Compound	Space group	Case	Method	Result
PbO2	Pnnm	at 3 GPa	DFT (PBEsol)	first-shell Pb bond distance (max.) 2.173 Å; relative change in volume ΔV/V_0 -2.776 %
MgPbSn2Te4	#10	biaxially strained by +4.5% in the (001) plane	DFT (r2SCAN)	first-shell Pb bond distance (max.) 3.248 Å; strain along the (001) plane normal -4.352 %